{"formula": "amorphous GeSe", "case": "reaction Ge-Ge + NH3 → Ge-NH2 + H-Ge of one molecule with one Ge-Ge bond, at one 2.64 Å bond picked as typical, with the attacked Ge bonded to 2 Se and 1 Ge, and the leaving Ge to 2 Se and 2 Ge at angles of 109°, 111° and 131° to the bond", "xc": "transition-state theory on r²SCAN+rVV10", "remark": "not checked against measurements; a learned potential made the glass; other bonds change too; no tunnelling or back reaction", "log10 of the prefactor in s⁻¹ (including the zero-point term, 25 °C)": 16.3, "log10 of the rate constant in s⁻¹ (once the molecule is beside the bond, 400 °C)": 0.2, "log10 of the prefactor in s⁻¹ (including the zero-point term, 400 °C)": 14.6, "log10 of the rate constant in s⁻¹ (once the molecule is beside the bond, 900 °C)": 5.9, "log10 of the prefactor in s⁻¹ (including the zero-point term, 900 °C)": 14.2}
{"formula": "amorphous-phase GeSe2", "case": "reaction Se-Se + H2 → Se-H + H-Se of one molecule with one Se-Se bond, at one 2.41 Å bond picked for a low transition state, with the attacked Se bonded to 1 Ge and 1 Se, and the leaving Se to 1 Se and 1 Ge at an angle of 96° to the bond", "xc": "transition-state theory on r²SCAN+rVV10", "remark": "not checked against measurements; a learned potential made the glass; no tunnelling or back reaction", "log10 of the prefactor in s⁻¹ (including the zero-point term, 25 °C)": 11.6, "log10 of the rate constant in s⁻¹ (once the molecule is beside the bond, 400 °C)": 2.1, "log10 of the rate per bond in s⁻¹ (in equilibrium with the gas at 1 bar, 400 °C)": -3.5, "log10 of the prefactor in s⁻¹ (including the zero-point term, 400 °C)": 11.2, "log10 of the rate constant in s⁻¹ (once the molecule is beside the bond, 900 °C)": 5.8, "log10 of the rate per bond in s⁻¹ (in equilibrium with the gas at 1 bar, 900 °C)": 1.0}
{"formula": "amorphous Si40O70 (SiOₓ, x = 1.75)", "case": "reaction Si-O + HBr → Si-Br + H-O of one molecule with one Si-O bond, for a single 1.63 Å bond selected for its low transition-state energy, attacked Si coordinated by 3 O and 1 Si, leaving O by 2 Si, Si–O–Si angle 129°", "xc": "transition-state theory on r²SCAN+rVV10", "remark": "not checked against measurements; the glass is a bond-switching model; the highest of 2 saddles; rough, as the saddle's unstable mode wasn't resolved; no tunnelling or back reaction", "log10 of the prefactor in s⁻¹ (including the zero-point term, 25 °C)": 9.6, "log10 of the rate constant in s⁻¹ (once the molecule is beside the bond, 400 °C)": 2.7, "log10 of the rate per bond in s⁻¹ (in equilibrium with the gas at 1 bar, 400 °C)": -1.0, "log10 of the prefactor in s⁻¹ (including the zero-point term, 400 °C)": 10.3, "log10 of the rate constant in s⁻¹ (once the molecule is beside the bond, 900 °C)": 6.1, "log10 of the rate per bond in s⁻¹ (in equilibrium with the gas at 1 bar, 900 °C)": 1.4}
{"formula": "amorphous-phase As2Se3", "case": "reaction As-Se + HF → As-F + H-Se of one molecule with one As-Se bond, at a typical As–Se–As linkage of 94°, breaking bond 2.41 Å, target As bonded to 3 Se, leaving Se to 2 As", "xc": "transition-state theory on r²SCAN+rVV10", "remark": "not checked against measurements; a learned potential made the glass; the highest of 2 saddles; no tunnelling or back reaction", "log10 of the prefactor in s⁻¹ (including the zero-point term, 900 °C)": 12.5}